Calculated properties

Compound	Symmetry	Method	Remark	Calculated minimum direct band gap [eV]
FePtSb6	C2/m	TPSSh	-	0.442
SrTlO6Cl	P312	HSE06	doubtful: two programs disagree under PBEsol	2.742